We ran DFT (PBEsol) on vacancy-compensated antipolar Pbca-Hf₀.₅Zr₀.₅O₂ (6.25 cation% Al, 3.12 cation% Ge, 1.56% of O sites vacant) (no applied stress, one SQS realization with cell contents Zr₁₅Hf₁₄Al₂GeO₆₃) (remark: not checked against measurements) and found that its energy relative to the polar o-phase (Pca2_1) is 12.3 meV per formula unit.